Computed values

Crystal	Space group	Case	Functional	Energy difference ΔE with respect to the unstrained lattice [meV/atom]	Tension-positive uniaxial stress [GPa]
Ag4Co	#72	[100] axis strained uniaxially by +1.5%	EAM (force field)	0.625	0.793